Calculated properties

## melt-quenched amorphous InGaZnO4 (quench rate 270 K/ps), Zn atom (bonded to 5 O; 3.97 Å from the defect) at an O vacancy (charge 0; the missing O was bonded to 2 In and 1 Ga; nearest metals In at 1.7 Å, In at 2.1 Å, Ga at 2.4 Å, Ga at 3.1 Å and Ga at 3.4 Å)
HSE06 on r2SCAN geometries results
remark: such values missed their lab check; a learned potential made the glass; the structure isn't a minimum in HSE06
⁶⁷Zn quadrupole coupling C_Q (eQV_zz/h): -14.8 MHz

## non-crystalline In-Zn oxide of metal composition In:Zn = 1:3, Zn atom (bonded to 4 O at 1.92 to 2.03 Å) (the higher in coupling of 2 such), defect-free, quenched sample 3
LAK on r2SCAN geometries results
remark: such values missed their lab check; a learned potential made the glass
⁶⁷Zn quadrupole coupling C_Q (eQV_zz/h): 22.6 MHz

## amorphous In-Ga-Zn-O (In:Ga:Zn = 1:3:6), Zn atom (bonded to 4 O at 1.91 to 2.04 Å), defect-free, quenched sample 1
DFT-r2SCAN results
remark: such values missed their lab check; a learned potential made the glass
⁶⁷Zn quadrupole coupling C_Q (eQV_zz/h): 19.3 MHz
asymmetry parameter η of the electric field gradient tensor: 0.88